Q: What does PBEsol on HSE06 geometries give for Hg$_{\mathrm{In}}$ in bixbyite diindium trioxide (charge 0, spin 1/2, on the In site with 6 O at a mean 2.19 Å, about C2 symmetry, nucleus: In with 6 O at 2.14 to 2.23 Å, 4.35 Å from the atom with the most spin, mean of 2 alike) (remark: the isotropic part lacks core polarization)?
A: The isotropic hyperfine coupling constant a$_{iso}$ for ¹¹⁵In is -26.8 MHz and the b(¹¹⁵In) (A∥ = a + 2b) is -0.31 MHz.